Calculated properties

## Ni substituting for Ir at the Σ3 (112)[1-10] symmetric tilt grain boundary in IrAl with the CsCl structure, A = 0.88 nm² per solute
DFT-r2SCAN results
remark: not checked against measurements
minimum segregation energy over all sites, relative to a substitutional site in bulk IrAl (negative if bound): -0.32 eV